First-principles data

| crystal | symmetry | method | result |
|---|---|---|---|
| cubic MnNiZn₂ | #225 | DFT-r2SCAN | shortest Mn–Zn bond length 2.54 Å; shortest Ni–Zn bond length 2.54 Å |
| tetragonal PtAg₂Zn | #123 | DFT-r2SCAN | nearest-neighbour spacing d(Ag–Ag) 2.75 Å; shortest Pt–Zn bond length 2.75 Å |
| NiAu6Zn2 | C2/m | DFT-r2SCAN | shortest Au–Zn bond length 2.64 Å; shortest Ni–Au bond length 2.64 Å; nearest-neighbour spacing d(Au–Au) 2.79 Å |
| Sr2Ag3 | Cmcm | DFT-r2SCAN | nearest-neighbour spacing d(Ag–Ag) 2.72 Å; shortest Sr–Ag bond length 3.24 Å |